Simulation summary

bare Ru(0001), reaction Ti(NMe2)4 → Ti(NMe2)3* + NMe2* (Ti(NMe2)4 = tetrakis(dimethylamido)titanium), 1.01 nm² cell, gas at 10 Pa
functional: transition-state theory on rev-vdW-DF2//r2SCAN+rVV10
remark: this method missed its lab check on sticking probabilities; crowded by its periodic images; the product can fall back, so it assumes a further step that takes 1 s; with estimated vibrations
log10 of the net turnover frequency in s⁻¹ at 150 °C, neglecting competing reactions: -3.7
log10 of the net turnover frequency in s⁻¹ at 250 °C, neglecting competing reactions: -3.1
log10 of the net turnover frequency in s⁻¹ at 350 °C, neglecting competing reactions: -2.7
log10 of the net turnover frequency in s⁻¹ at 450 °C, neglecting competing reactions: -2.4

gas-phase reaction AlMe2(NEt2) → AlMe(NEt2) + Me
functional: a collision-limit estimate on ωB97M-V//PBE0-D3(BJ)
remark: not checked against measurements
log10 of an upper bound on the high-pressure rate constant in s⁻¹ at 200 °C: -21.6
log10 of an upper bound on the high-pressure rate constant in s⁻¹ at 300 °C: -14.6
log10 of an upper bound on the high-pressure rate constant in s⁻¹ at 400 °C: -9.7

wz-GaN:Ca,Ti with 8.33% Ca and 8.33% Ti as percentages of all cation sites, relaxed lattice parameters and positions (zero stress), one Ga<sub>40</sub>Ca<sub>4</sub>Ti<sub>4</sub>N<sub>48</sub> SQS, no configurational averaging
functional: DFT-PBEsol
remark: not checked against measurements
longitudinal acoustic velocity along c (open circuit): 7.33 km/s

interstitial oxygen in amorphous Ga<sub>2</sub>O<sub>3</sub>, at a site where it rests at charge 0 as a peroxide ion, with O bonded to Ga at 2.14 Å, Ga at 2.16 Å, and O bonded to Ga at 1.84 Å
functional: HSE06 (relaxed in HSE06)
remark: a learned potential made the glass; not checked against measurements, and a related check on crystals missed; one site in one model
(0/-) level's depth below the conduction band minimum: 1.23 eV
(-/2-) level's depth below the conduction band minimum: 2.22 eV
(0/2-) level relative to the valence band maximum: 1.92 eV
acceptor ionization energy (0/-): 2.41 eV
(-/2-) level relative to the valence band maximum: 1.42 eV

hexagonal wurtzite GaN with 2.08% anion-site As doping, monodomain state, Ga<sub>48</sub>N<sub>47</sub>As cell at its equilibrium lattice parameters
functional: DFT-PBEsol
remark: not checked against measurements
elastic tensor component C<sub>11</sub>: 334 GPa
elastic tensor component C<sub>12</sub>: 124 GPa
elastic tensor component C<sub>13</sub>: 90 GPa
elastic tensor component C<sub>33</sub>: 372 GPa
elastic tensor component C<sub>44</sub>: 89 GPa

bare W(110) surface, (cyclopentadienyl)tris(dimethylamido)hafnium adsorbed on a full inhibitor layer of ethanol (bound by EtOH → C2H5O* + ½ H2; 6.7 per nm²), less one molecule per cell,, 1.48 nm² surface unit cell
functional: r2SCAN+rVV10
remark: the reference layer relaxed to a lower form
nearest-neighbor distance from the molecule's H to inhibitor C: 2.70 Å
height of the precursor Hf atom above the topmost heavy atom of the undisturbed layer: 3.4 Å
net charge of the adsorbed molecule by Bader charge analysis: 0.01 e

2×1 reconstruction of Si(100) saturated with one H per dimer atom, compared against amorphous SiO<sub>2</sub> carrying 4.1 OH per nm², initial uptake of HfCl4 after the inhibitor trimethoxy(propyl)silane (100 Pa; a full layer wherever it stays), under 10 Pa of precursor
functional: transition-state theory on HSE06-D3(BJ)//r2SCAN+rVV10 (no better than guessing on published processes)
remark: r2SCAN+rVV10 missed its lab check on sticking probabilities; first steps on ideal surfaces, not a film's selectivity; one patch of a glass that a learned potential made; the limits are for a further step that takes 1 s or no time; the slab has a lower form; this approach missed its lab check on selectivity
log10(uptake rate on H-terminated Si / uptake rate on SiO<sub>2</sub>) at 150 °C (lower bound): -16.5
log10(uptake rate on H-terminated Si / uptake rate on SiO<sub>2</sub>) at 250 °C (lower bound): -14.2
log10(uptake rate on H-terminated Si / uptake rate on SiO<sub>2</sub>) at 350 °C (lower bound): -12.5
upper-bound log10 relative uptake rate on H-passivated Si with respect to SiO<sub>2</sub> at 150 °C: -10.7
upper-bound log10 relative uptake rate on H-passivated Si with respect to SiO<sub>2</sub> at 250 °C: -9.5
upper-bound log10 relative uptake rate on H-passivated Si with respect to SiO<sub>2</sub> at 350 °C: -8.6

a-HfO<sub>2</sub> functionalized with OH at 6.7 groups/nm², Ga atom (bonded to 3 C, and to O of the surface) of intact adsorbed GaEt3, adsorbed at a surface density of 0.84 × 10¹⁴ per cm²
functional: PBEsol ΔSCF on r2SCAN+rVV10 geometries
remark: its lab check passed, but had no case like this; one small patch, and a learned potential made the glass; its calibration, in a metal, may not carry over
Ga 2p3/2 binding energy (referenced to the vacuum level of the adsorbate-free surface, calibrated to one measured line): 1120.17 eV

alpha-quartz SiO<sub>2</sub> (P3<sub>2</sub>21, trigonal), As replacing O, charge -1, atom: As with 2 Si at 2.18 to 2.19 Å, part of the defect
functional: HSE06 ΔSCF on r2SCAN geometries
remark: such values missed their lab check
As 3d core-level binding energy shift relative to substitutional As on the Si site in charge state +1: -9.16 eV

surface step MoHOCl<sub>3</sub>* + H* → MoOCl<sub>3</sub>* + H<sub>2</sub>* on the (110) face of molybdenum
functional: RPBE//rev-vdW-DF2
remark: this method puts whole depositions too far uphill
ΔE<sub>rxn</sub> (species adsorbed separately): 0.65 eV

the intermediate in the aqueous cleavage of the Si-O bond of Si(CH3)-O at a corner of the cage Si4O6, whose other corners bear H (a cluster model of a low-k organosilicate) by F⁻, 3 further explicit waters, etchant at 1 mol/L, associative path; at this point: adduct
functional: ωB97M-V/SMD//B3LYP-D4
Wiberg bond order between the central Si and the leaving O: 0.66
IAO partial charge of the central Si: 1.78 e
net atomic charge of the leaving O from IAO population analysis: -1.01 e
Si-F Wiberg bond order (new bond): 0.45

Ne + Ru system (two neutral atoms in free space), lowest electronic state found, relative to the separated-atom limit
functional: scalar-relativistic Hartree-Fock
remark: not checked against measurements
V(r = 1.1 Å): 47.37 eV
V(r = 1.2 Å): 31.45 eV
V(r = 1.3 Å): 21.15 eV
V(r = 1.4 Å): 14.24 eV
V(r = 1.5 Å): 9.688 eV
V(r = 1.6 Å): 6.601 eV

NiAl (Pm-3m, cubic), under [211] uniaxial tensile stress
functional: DFT-r2SCAN
elastic strain energy per atom under a tensile strain of 1%: 0.8 meV atom⁻¹
elastic strain energy per atom under a tensile strain of 2.5%: 4.5 meV atom⁻¹
elastic strain energy per atom under a tensile strain of 5%: 16.5 meV atom⁻¹
elastic strain energy per atom under a tensile strain of 7.5%: 34.0 meV atom⁻¹
elastic strain energy per atom under a tensile strain of 10%: 54.7 meV atom⁻¹
elastic strain energy per atom under a tensile strain of 12.5%: 78.0 meV atom⁻¹

amorphous In-Zn-O with In:Zn = 2:1, O atom (neighbours In at 2.08 Å (which has 6 O), In at 2.10 Å (5 O), In at 2.23 Å (3 O); 2.43 Å from the defect) at an O vacancy holding one H (charge -1; as H on metal; the missing O was bonded to 3 In; nearest metals In at 1.5 Å, In at 2.1 Å, In at 2.4 Å, Zn at 2.4 Å and In at 3.6 Å)
functional: LAK ΔSCF on r2SCAN geometries
remark: not checked against measurements; a learned potential made the glass; it may ionize in a larger cell; metals trap two of the electrons, and in HSE06 such forms are almost never as stable as charge +1; includes a lasting rearrangement of the glass; without the cell's charged background, about 0.2 eV higher per unit of positive charge
O 1s binding energy relative to the average for oxygen in the defect-free film: -0.68 eV

P42/nmc tetragonal ZrO<sub>2</sub>, Ga on 6.25% of cation sites, compensating O vacancies on 1.56% of O sites, epitaxially strained to the (111) plane of the polar phase at -2% biaxial strain, in its own lowest-energy orientation, single Zr<sub>30</sub>Ga<sub>2</sub>O<sub>63</sub> SQS
functional: DFT-PBEsol
remark: not checked against measurements
min(a<sub>pc</sub>, b<sub>pc</sub>, c<sub>pc</sub>): 5.048 Å
intermediate-length cell edge in the pseudocubic setting: 5.056 Å
maximum pseudocubic lattice parameter: 5.192 Å

Ge adatom on a freestanding 2H-WSe<sub>2</sub> monolayer
functional: r2SCAN+rVV10
remark: not checked against measurements
formation energy when neutral (from diamond-structure Ge): 2.96 eV